Calculated properties

Crystal & Symmetry & Method & Remark & Result \\
\hline
O3-NaCoO$_2$ & R$\bar{3}$m, #166 & r2SCAN & - & highest phonon frequency at q = 0 for the cell used in the calculation 599.6 cm^-1 \\
ZrSi$_2$C$_3$ & Imm2, #44 & r2SCAN & - & highest phonon frequency at q = 0 for the cell used in the calculation 798.3 cm^-1 \\
SiC & C2/m, #12 & GFN1-xTB (tight binding) & - & highest phonon frequency at q = 0 for the cell used in the calculation 871.8 cm^-1 \\
Sr$_4$Bi$_2$O & I4/mmm, #139 & vdW-DF3-opt1 & - & highest phonon frequency at q = 0 for the cell used in the calculation 287.5 cm^-1 \\
CsRbHBr & R3m, #160 & PBEsol & - & highest phonon frequency at q = 0 for the cell used in the calculation 521.7 cm^-1 \\
kesterite Cu$_2$ZnGeSe$_4$ & - & PBEsol & - & highest phonon frequency at q = 0 for the cell used in the calculation 252.2 cm^-1 \\
RbNa$_2$AgSO & Pmn2$_1$, #31 & r2SCAN & - & highest phonon frequency at q = 0 for the cell used in the calculation 584.7 cm^-1 \\
VBr$_2$ & P$\bar{3}$m1, #164 & MACE-MPA-0+D3(BJ) (machine-learned potential) & - & highest phonon frequency at q = 0 for the cell used in the calculation 238.7 cm^-1 \\
SrPdGe$_3$ & Fmm2, #42 & SevenNet-l3i5 (machine-learned potential) & - & highest phonon frequency at q = 0 for the cell used in the calculation 191.9 cm^-1 \\
AlGa$_2$B$_6$ & R$\bar{3}$m, #166 & r2SCAN & doubtful & highest phonon frequency at q = 0 for the cell used in the calculation 932.3 cm^-1 \\
Ba2SiGeSe6 & C2 & HSE06 & - & highest phonon frequency at q = 0 for the cell used in the calculation 469.3 cm^-1 \\
CsRbCdZn$_2$O$_4$ & Cm, #8 & HSE06 & - & highest phonon frequency at q = 0 for the cell used in the calculation 480.8 cm^-1 \\
Rb$_2$K$_2$BeAsP & R3m, #160 & HSE06 & - & highest phonon frequency at q = 0 for the cell used in the calculation 834.0 cm^-1; energy relative to the composition-weighted average of Rb$_2$K$_2$BeAs$_2$ and Rb$_2$K$_2$BeP$_2$ in their R$\bar{3}$m forms 0.425 meV/atom \\
SrPdMnSi$_2$ & F222, #22 & PET-OMat-S (machine-learned potential) & - & highest phonon frequency at q = 0 for the cell used in the calculation 355.1 cm^-1 \\
B$_2$NAs & Pmn2$_1$, #31 & r2SCAN & - & highest phonon frequency at q = 0 for the cell used in the calculation 974.8 cm^-1 \\
TeSbI & P2$_1$/m, #11 & r2SCAN+D3(BJ) & - & highest phonon frequency at q = 0 for the cell used in the calculation 178.4 cm^-1 \\